Calculated properties

- Hf0.5Zr0.5O2/SiO2 on Si(001), O atom (bonded to 2 Si at 1.64 Å with an angle of 149°; 1.6 Å from the defect's centre; at the Si/SiO2 interface at the channel's lower face) at a Si dangling bond (backed by two Si and one O) (charge 0; spin moment 1 μB; 0.5 Å into the Si from the Si/SiO2 interface at the channel's lower face) in a stack: HSE06 hybrid DFT (remark: one small model of the interface) intrinsic-atomic-orbital (IAO) charge of O (ground state) -0.89 e
- bilayer of a-HfO2 on top of a-InGaZnO4, added O atom (bonded to 1 O at 1.30 Å and 3 Hf at 2.38 to 2.71 Å; 4.2 Å into the amorphous HfO2 from the interface) at interstitial O (charge +1; spin moment 1 μB; 4.2 Å into the amorphous HfO2 from the interface) in a stack: HSE06 hybrid DFT (remark: one small model of the interface; includes a wider rearrangement of the stack; atoms move off their sites) intrinsic-atomic-orbital (IAO) charge of O (ground state) -0.25 e
- bilayer of a-HfO2 on top of a-SiO2, O atom (bonded to 1 Si at 1.59 Å and 1 Hf at 2.08 Å with an angle of 131°; 2.5 Å from the defect's centre; 0.5 Å into the amorphous SiO2 from the interface) at interstitial H (charge -1; 0.4 Å into the amorphous SiO2 from the interface) in a stack: HSE06 hybrid DFT (remark: one small model of the interface; includes a wider rearrangement of the stack) intrinsic-atomic-orbital (IAO) charge of O (ground state) -0.91 e
- SiO2 on Si(110), O atom (bonded to 2 Si at 1.62 to 1.64 Å with an angle of 135°; 3.7 Å from the defect's centre; 0.2 Å into the amorphous SiO2 from the interface) at interstitial H (charge +1; 1.7 Å into the Si from the interface) in a stack: HSE06 hybrid DFT (remark: one small model of the interface) intrinsic-atomic-orbital (IAO) charge of O (ground state) -0.90 e
- HfO2 (amorphous) on WSe2 (monolayer), O atom (bonded to 3 Hf at 2.03 to 2.24 Å; 2.1 Å from the defect's centre; 1.3 Å into the amorphous HfO2 from the interface) at an O vacancy (charge 0; 1.5 Å into the amorphous HfO2 from the interface) in a stack: HSE06 on HSE06+D3(BJ) geometries (remark: one small model of the interface) intrinsic-atomic-orbital (IAO) charge of O (ground state) -0.77 e
- Al2O3/Al0.25Ga0.75N(0001), O atom (bonded to 2 Al at 1.70 to 1.72 Å with an angle of 119°; 2.4 Å from the defect's centre; 5.2 Å into the amorphous Al2O3 from the interface at the Ga face (0001) of Al0.25Ga0.75N) at interstitial H (charge -1; 3.4 Å into the amorphous Al2O3 from the interface at the Ga face (0001) of Al0.25Ga0.75N) in a stack: HSE06 hybrid DFT (remark: one small model of the interface; the glass has partly ordered) intrinsic-atomic-orbital (IAO) charge of O (ground state) -0.96 e
- HfO2/SiO2 on Si(110), O atom (bonded to 1 Si at 1.63 Å and 2 Hf at 2.10 to 2.40 Å; 2.3 Å from the defect's centre; 0.3 Å into the amorphous HfO2 from the SiO2/HfO2 interface nearest the channel's upper face) at an O vacancy (charge 0; 0.9 Å into the amorphous HfO2 from the SiO2/HfO2 interface nearest the channel's upper face) in a stack: HSE06 hybrid DFT (remark: one small model of the interface) intrinsic-atomic-orbital (IAO) charge of O (ground state) -0.85 e
- GeO2 film on the Ge(001) substrate, O atom (bonded to 3 Ge at 1.84 to 2.00 Å; 5.1 Å from the defect's centre; 1.9 Å into the amorphous GeO2 from the interface) at an O vacancy (charge 0; 4.9 Å into the amorphous GeO2 from the interface) in a stack: HSE06 hybrid DFT (remark: one small model of the interface; atoms move off their sites) intrinsic-atomic-orbital (IAO) charge of O (ground state) -0.79 e